According to DFT (PBEsol), ZrLu3S4 (#221) (remark: doubtful) has a N(E) within ~0.2 eV of E_F of 0.548 states/eV per atom. According to DFT (PBE), α-NiS (P63/mmc) (+1.2% biaxial strain in the (0001) plane) has a N(E) within ~0.2 eV of E_F of 0.683 states/eV per atom, an average v_F of 3.489 10⁵ m/s, a strain energy of 2.647 meV/atom and a direction-averaged in-plane stress σ_ip (positive for tension) of 2.689 GPa. At the DFT (PBEsol) level, NiPdSi2 (#4) shows a N(E) within ~0.2 eV of E_F of 0.321 states/eV per atom. According to r²SCAN+rVV10, Sb2IrCoO6 (#99) has a N(E) within ~0.2 eV of E_F of 0.310 states/eV per atom, an electron spin polarization in an energy window around E_F of -66.22 % and a largest local spin magnetic moment μ_spin of 2.673 μ_B. According to PW91, Cu3Zn2Ca (#65) (+1.5% uniaxial strain along [100]) (remark: doubtful: the k-mesh, or the interpolation on it, may be too coarse) has a N(E) within ~0.2 eV of E_F of 0.445 states/eV per atom. At the TPSS level, SnSi (Pmma) shows a N(E) within ~0.2 eV of E_F of 0.131 states/eV per atom. At the r²SCAN+rVV10 level, L12 GaPt3 (#221) shows a N(E) within ~0.2 eV of E_F of 0.608 states/eV per atom and an average v_F of 3.689 10⁵ m/s. According to DFT (r2SCAN), InAg2Li (#225) (on the lattice of LiAg2Ge) has a N(E) within ~0.2 eV of E_F of 0.244 states/eV per atom and an average v_F of 13.71 10⁵ m/s. According to DFT (PBE), Li2Br3 (#167) (at 2 GPa) has a N(E) within ~0.2 eV of E_F of 1.079 states/eV per atom. At the DFT (PBEsol) level, Ti3CN2 (#164) (+0.8% biaxial strain in the (0001) plane) shows a N(E) within ~0.2 eV of E_F of 0.393 states/eV per atom. At the WC level, rock-salt yttrium monosulfide shows a N(E) within ~0.2 eV of E_F of 0.465 states/eV per atom, an average v_F of 8.594 10⁵ m/s, an unscreened plasma energy averaged over polarisation directions of 6.737 eV and a product of resistivity and electron mean free path, averaged over directions of 10.00 10⁻¹⁶ Ω m². According to DFT (LDA), NiCoSi2 (#26) (at 6 GPa) has a N(E) within ~0.2 eV of E_F of 0.337 states/eV per atom. At the AM05 level, Ru2IrNi (Pmm2) (+1.5% uniaxial strain along [100]) shows a N(E) within ~0.2 eV of E_F of 1.168 states/eV per atom and an average v_F of 3.125 10⁵ m/s. At the LDA (VWN) level, NiCoRuHf (#216) shows a N(E) within ~0.2 eV of E_F of 0.876 states/eV per atom, an average v_F of 1.789 10⁵ m/s, an electron spin polarization in an energy window around E_F of -57.16 % and a largest local spin magnetic moment μ_spin of 1.742 μ_B. At the DFT (PBE) level, In3CuS3Te2 (P-62m) shows a N(E) within ~0.2 eV of E_F of 0.311 states/eV per atom. According to rev-vdW-DF2, PtIrGe2 (#31) (at 6 GPa) has a N(E) within ~0.2 eV of E_F of 0.146 states/eV per atom.